Formula; System; Functional; Remark; Result
amorphous Ga-Zn oxide (Ga:Zn = 1:5); "O atom (bonded to 1 Ga and 3 Zn; 3.50 Å from the defect) at interstitial H (charge -1; as a hydroxyl; nearest metals Zn at 2.5 Å, Zn at 2.5 Å, Zn at 2.8 Å, Zn at 2.9 Å and Ga at 3.0 Å)"; HSE06 on r²SCAN geometries; "such values missed their lab check; a learned potential made the glass; metals trap two of the electrons, and in HSE06 such forms are almost never as stable as charge +1; includes a lasting rearrangement of the glass"; oxygen-17 quadrupolar coupling C_Q 3.01 MHz
amorphous In-Ga-Zn-O (In:Ga:Zn = 1:4:1); "O atom (bonded to 1 In, 1 Ga and 1 Zn; 2.62 Å from the defect) at interstitial H (charge -1; as H on metal; nearest metals Ga at 1.6 Å, Zn at 1.8 Å, Ga at 2.8 Å, Ga at 2.9 Å and Ga at 3.0 Å)"; LAK on r²SCAN geometries; "such values missed their lab check; a learned potential made the glass; usually not the lowest form at this charge"; oxygen-17 quadrupolar coupling C_Q 4.87 MHz
amorphous In-Ga oxide (In:Ga = 3:1); "O atom (bonded to 1 In and 2 Ga; 2.84 Å from the defect) at an O vacancy with one H 3.6 Å away (charge -1; as H on metal; the missing O was bonded to 3 In and 1 Ga; the metals nearest to the vacant site are Ga at 1.3 Å, In at 1.7 Å, In at 2.6 Å, In at 2.6 Å and In at 3.7 Å)"; LAK on r²SCAN geometries; "such values missed their lab check; a learned potential made the glass; metals trap two of the electrons, and in HSE06 such forms are almost never as stable as charge +1"; oxygen-17 quadrupolar coupling C_Q 5.39 MHz
amorphous oxide of Ga and Zn in the atomic ratio 2:1; "O atom (bonded to 1 Ga and 3 Zn; to 1 Ga and 2 Zn without the defect; 3.97 Å from the defect) at interstitial H (charge +1; as a hydroxyl; nearest metals Ga at 2.3 Å, Ga at 2.6 Å, Ga at 2.7 Å, Ga at 3.1 Å and Ga at 3.3 Å)"; r2SCAN; "such values missed their lab check; a learned potential made the glass; includes a lasting rearrangement of the glass; the sign means little, as η is near 1"; "oxygen-17 quadrupolar coupling C_Q -3.35 MHz; quadrupole asymmetry parameter η 0.99"